Computed values

| crystal | case | functional | remark | IIR per cell (E ⊥ surface) [km/mol] |
|---|---|---|---|---|
| α-cristobalite SiO2(101) with 4.9 single silanols per nm² | band of the Si-O stretch of OH bonded to Si (mixed with the bend of OH bonded to Si; motion of the slab's own bonds; the lower in wavenumber of 2 such; 3 modes per cell) at the reacting site before the step Al-O-H* + HfCl4 → Al-O-HfCl3* + HCl (earlier: AlMe3 monomer binds at O-H and loses Me as CH4, then H2O replaces the grafted group's Me with OH, releasing CH4 (twice)), 1.6 nm² cell | rev-vdW-DF2 | not checked against measurements | 330 |